According to r2SCAN, BaMn2Cu2Sb3 (No. 99) has a ΔEf of -0.37 eV/atom.